DFT results

[r2SCAN meta-GGA] polar o-HfO2 with 12.5% of the cations replaced by Sc and 3.12% of the O sites left vacant as compensation, stress-free, one quasi-random Hf28Sc4O62 cell, single domain, axis 1 the long one and 3 along the polarization as counted from fluorite (remark: not checked against measurements): d33 piezoelectric coefficient = -1.1 pm/V, d31 piezoelectric coefficient = -2.2 pm/V, d32 piezoelectric coefficient = -1.5 pm/V, d15 piezoelectric coefficient = -1.6 pm/V, d24 piezoelectric coefficient = 7.2 pm/V, d33,f with in-plane substrate clamping, along c = -2.18 pm/V
[HSE06 hybrid DFT] wz-GaN:Mg,Ta with 33.3% Mg and 16.7% Ta as percentages of all cation sites, stress-free, one quasi-random Ga24Mg16Ta8N48 cell, single domain (remark: the same calculation in r2SCAN+rVV10 missed its lab check): d33 piezoelectric coefficient = 12.2 pm/V, d31 piezoelectric coefficient = -4.1 pm/V, d15 piezoelectric coefficient = -2.4 pm/V, d33,f with in-plane substrate clamping, along c = 8.24 pm/V
[DFT-LDA] Pca21-phase HfO2 with silicon on 6.25% of its cation sites and charge-uncompensated vacancies on 3.12% of its O sites, stress-free, one quasi-random Hf30Si2O62 cell, single domain, axis 1 the long one and 3 along the polarization as counted from fluorite (remark: not checked against measurements): d33 piezoelectric coefficient = -4.0 pm/V, d31 piezoelectric coefficient = -0.7 pm/V, d32 piezoelectric coefficient = -0.6 pm/V, d15 piezoelectric coefficient = -0.9 pm/V, d24 piezoelectric coefficient = 9.3 pm/V, d33,f with in-plane substrate clamping, along c = -4.53 pm/V
[DFT (PBEsol)] wurtzite GaN with Ge on 18.8% of the cation sites and compensating vacancies on 6.25% of the cation sites, stress-free, one quasi-random Ga36Ge9N48 cell, single domain (remark: the same calculation in r2SCAN+rVV10 missed its lab check): d33 piezoelectric coefficient = 3.0 pm/V, d31 piezoelectric coefficient = -1.6 pm/V, d15 piezoelectric coefficient = -3.5 pm/V, d33,f with in-plane substrate clamping, along c = 2.25 pm/V
[r2SCAN+rVV10] B4 Al0.75Sc0.25N with 2.08% cation deficiency and 2.08% nitrogen deficiency in the form of charge-compensating vacancies, stress-free, one quasi-random Al35Sc12N47 cell, single domain: d33 piezoelectric coefficient = 18.8 pm/V, d31 piezoelectric coefficient = -6.3 pm/V, d15 piezoelectric coefficient = -2.2 pm/V, d33,f with in-plane substrate clamping, along c = 11.80 pm/V
[DFT-LDA] charge-compensated Y/Si co-doped polar orthorhombic HfO2 (Pca2_1) with Y on 6.25% and Si on 3.12% of cation sites and vacancies on 1.56% of O sites, stress-free, one quasi-random Hf29Y2SiO63 cell, single domain, axis 1 the long one and 3 along the polarization as counted from fluorite (remark: not checked against measurements): d33 piezoelectric coefficient = -1.3 pm/V, d31 piezoelectric coefficient = 0.2 pm/V, d32 piezoelectric coefficient = -1.9 pm/V, d15 piezoelectric coefficient = 2.9 pm/V, d24 piezoelectric coefficient = 11.8 pm/V, d33,f with in-plane substrate clamping, along c = -1.90 pm/V
[DFT (PBEsol)] polar orthorhombic (Pca21) HfO2 with Sc on 6.25% of the cation sites, compensating vacancies on 1.56% of the O sites and uncompensated vacancies on 1.56% of the O sites, stress-free, one quasi-random Hf30Sc2O62 cell, single domain, axis 1 the long one and 3 along the polarization as counted from fluorite (remark: not checked against measurements): d33 piezoelectric coefficient = -2.2 pm/V, d31 piezoelectric coefficient = -2.0 pm/V, d32 piezoelectric coefficient = -1.8 pm/V, d15 piezoelectric coefficient = -2.1 pm/V, d24 piezoelectric coefficient = 8.3 pm/V, d33,f with in-plane substrate clamping, along c = -3.44 pm/V
[DFT-LDA] Sc-substituted wurtzite AlN (29.2% cation-site substitution), stress-free, one quasi-random Al34Sc14N48 cell, single domain: d33 piezoelectric coefficient = 23.0 pm/V, d31 piezoelectric coefficient = -8.4 pm/V, d15 piezoelectric coefficient = -2.8 pm/V, d33,f with in-plane substrate clamping, along c = 12.08 pm/V
[DFT (PBEsol)] polar o-HfO2 with 9.38% of the cations replaced by Cd and 4.69% of the O sites left vacant as compensation, stress-free, one quasi-random Hf29Cd3O61 cell, single domain, axis 1 the long one and 3 along the polarization as counted from fluorite (remark: not checked against measurements): d33 piezoelectric coefficient = -1.9 pm/V, d31 piezoelectric coefficient = 0.3 pm/V, d32 piezoelectric coefficient = -2.7 pm/V, d15 piezoelectric coefficient = 3.9 pm/V, d24 piezoelectric coefficient = 8.7 pm/V, d33,f with in-plane substrate clamping, along c = -2.77 pm/V
[r2SCAN meta-GGA] polar orthorhombic (Pca21) ZrO2 with Mg on 6.25% of the cation sites and compensating vacancies on 3.12% of the O sites, stress-free, one quasi-random Zr30Mg2O62 cell, single domain, axis 1 the long one and 3 along the polarization as counted from fluorite (remark: not checked against measurements): d33 piezoelectric coefficient = -0.4 pm/V, d31 piezoelectric coefficient = -0.1 pm/V, d32 piezoelectric coefficient = -3.6 pm/V, d15 piezoelectric coefficient = -0.3 pm/V, d24 piezoelectric coefficient = 13.0 pm/V, d33,f with in-plane substrate clamping, along c = -1.63 pm/V
[r2SCAN meta-GGA] Sn-alloyed polar Pca2₁ Hf0.5Zr0.5O2 with Sn on 18.8% of cation sites, stress-free, one quasi-random Hf13Zr13Sn6O64 cell, single domain, axis 1 the long one and 3 along the polarization as counted from fluorite (remark: not checked against measurements; uncertain, as one strain is very soft): d33 piezoelectric coefficient = -5.9 pm/V, d31 piezoelectric coefficient = -22.1 pm/V, d32 piezoelectric coefficient = -0.1 pm/V, d15 piezoelectric coefficient = -12.7 pm/V, d24 piezoelectric coefficient = 4.2 pm/V
[HSE06 hybrid DFT] charge-compensated Gd/Ge co-doped polar orthorhombic HfO2 (Pca2_1) with Gd on 12.5% and Ge on 6.25% of cation sites and vacancies on 3.12% of O sites, stress-free, one quasi-random Hf26Gd4Ge2O62 cell, single domain, axis 1 the long one and 3 along the polarization as counted from fluorite (remark: not checked against measurements): d33 piezoelectric coefficient = -1.1 pm/V, d31 piezoelectric coefficient = -0.5 pm/V, d32 piezoelectric coefficient = -1.2 pm/V, d15 piezoelectric coefficient = 2.6 pm/V, d24 piezoelectric coefficient = 14.2 pm/V, d33,f with in-plane substrate clamping, along c = -1.65 pm/V
[DFT (PBEsol)] La-substituted wurtzite Ga0.75Sc0.25N (12.5% cation-site substitution), stress-free, one quasi-random Ga30Sc12La6N48 cell, single domain (remark: the same calculation in r2SCAN+rVV10 missed its lab check): d33 piezoelectric coefficient = 18.4 pm/V, d31 piezoelectric coefficient = -7.6 pm/V, d15 piezoelectric coefficient = -6.2 pm/V, d33,f with in-plane substrate clamping, along c = 10.08 pm/V
[HSE06 hybrid DFT] polar orthorhombic (Pca21) ZrO2 with Ce on 6.25% of the cation sites, with the dopants filling adjacent cation planes in turn, normal to the polar phase's b axis, stress-free, Zr30Ce2O64 cell, single domain, axis 1 the long one and 3 along the polarization as counted from fluorite (remark: not checked against measurements): d33 piezoelectric coefficient = -2.1 pm/V, d31 piezoelectric coefficient = -4.3 pm/V, d32 piezoelectric coefficient = -2.5 pm/V, d15 piezoelectric coefficient = -3.9 pm/V, d24 piezoelectric coefficient = 7.5 pm/V, d33,f with in-plane substrate clamping, along c = -4.02 pm/V
[DFT (PBEsol)] Be-substituted wurtzite Zn0.67Mg0.33O (16.7% cation-site substitution), stress-free, one quasi-random Zn24Mg16Be8O48 cell, single domain (remark: the same calculation in r2SCAN+rVV10 missed its lab check): d33 piezoelectric coefficient = 13.0 pm/V, d31 piezoelectric coefficient = -6.0 pm/V, d15 piezoelectric coefficient = -8.9 pm/V, d33,f with in-plane substrate clamping, along c = 6.79 pm/V
[r2SCAN meta-GGA] wurtzite AlN with Ca on 25% of the cation sites and Ge on 25% of the cation sites, stress-free, one quasi-random Al24Ca12Ge12N48 cell, single domain (remark: the same calculation in r2SCAN+rVV10 missed its lab check): d33 piezoelectric coefficient = 8.0 pm/V, d31 piezoelectric coefficient = -3.5 pm/V, d15 piezoelectric coefficient = -3.4 pm/V, d33,f with in-plane substrate clamping, along c = 5.16 pm/V
[DFT-LDA] wz-AlN:Zn,Si with 25% Zn and 25% Si as percentages of all cation sites, stress-free, one quasi-random Al24Zn12Si12N48 cell, single domain (remark: the same calculation in r2SCAN+rVV10 missed its lab check): d33 piezoelectric coefficient = 4.2 pm/V, d31 piezoelectric coefficient = -1.9 pm/V, d15 piezoelectric coefficient = -3.5 pm/V, d33,f with in-plane substrate clamping, along c = 3.04 pm/V
[HSE06 hybrid DFT] lanthanum-doped wurtzite ZnO (4.17% of the cation sites) with 2.08% compensating cation vacancies, stress-free, one quasi-random Zn45La2O48 cell, single domain (remark: the same calculation in r2SCAN+rVV10 missed its lab check): d33 piezoelectric coefficient = 10.6 pm/V, d31 piezoelectric coefficient = -5.1 pm/V, d15 piezoelectric coefficient = -10.8 pm/V, d33,f with in-plane substrate clamping, along c = 5.86 pm/V
[r2SCAN meta-GGA] Er-substituted wurtzite AlN (25% cation-site substitution), stress-free, one quasi-random Al36Er12N48 cell, single domain (remark: the same calculation in r2SCAN+rVV10 missed its lab check): d33 piezoelectric coefficient = 11.5 pm/V, d31 piezoelectric coefficient = -4.9 pm/V, d15 piezoelectric coefficient = -3.9 pm/V, d33,f with in-plane substrate clamping, along c = 7.08 pm/V
[r2SCAN meta-GGA] B4 Al0.75Sc0.25N with 2.08% P occupancy of the anion site, stress-free, one quasi-random Al36Sc12PN47 cell, single domain (remark: the same calculation in r2SCAN+rVV10 missed its lab check): d33 piezoelectric coefficient = 13.2 pm/V, d31 piezoelectric coefficient = -4.8 pm/V, d15 piezoelectric coefficient = -2.3 pm/V, d33,f with in-plane substrate clamping, along c = 8.49 pm/V
[DFT-LDA] polar o-HfO2 with 12.5% of the cations replaced by Lu and 3.12% of the O sites left vacant as compensation, stress-free, one quasi-random Hf28Lu4O62 cell, single domain, axis 1 the long one and 3 along the polarization as counted from fluorite (remark: not checked against measurements): d33 piezoelectric coefficient = -1.6 pm/V, d31 piezoelectric coefficient = 3.6 pm/V, d32 piezoelectric coefficient = -3.3 pm/V, d15 piezoelectric coefficient = 5.4 pm/V, d24 piezoelectric coefficient = 10.8 pm/V, d33,f with in-plane substrate clamping, along c = -1.63 pm/V
[DFT-LDA] wz-AlN:Sr,Zr with 12.5% Sr and 12.5% Zr as percentages of all cation sites, stress-free, one quasi-random Al36Sr6Zr6N48 cell, single domain (remark: the same calculation in r2SCAN+rVV10 missed its lab check): d33 piezoelectric coefficient = 10.6 pm/V, d31 piezoelectric coefficient = -4.7 pm/V, d15 piezoelectric coefficient = -5.1 pm/V, d33,f with in-plane substrate clamping, along c = 6.37 pm/V
[HSE06 hybrid DFT] wurtzite AlN with B on 16.7% of the cation sites and Y on 16.7% of the cation sites, stress-free, one quasi-random Al32B8Y8N48 cell, single domain (remark: the same calculation in r2SCAN+rVV10 missed its lab check): d33 piezoelectric coefficient = 10.1 pm/V, d31 piezoelectric coefficient = -4.4 pm/V, d15 piezoelectric coefficient = -3.7 pm/V, d33,f with in-plane substrate clamping, along c = 6.55 pm/V
[r2SCAN+rVV10] wz-Al0.67Sc0.33N:Zn,Ti with 8.33% Zn and 8.33% Ti as percentages of all cation sites, stress-free, one quasi-random Al24Sc16Ti4Zn4N48 cell, single domain (remark: this method missed its lab check; uncertain, as one strain is very soft; functionals disagree widely): d33 piezoelectric coefficient = 41.4 pm/V